Simulation summary

compound  space group  system  method  remark  specific surface energy [J/m2]
zinc-blende BP  F-43m  (110) slab, 11.2 Å film  PBEsol  -  2.19
TaNbC2  R-3m  (11-20) slab, 7.9 Å film  r2SCAN+SOC  doubtful: it includes the strain energy of another functional's geometry  3.39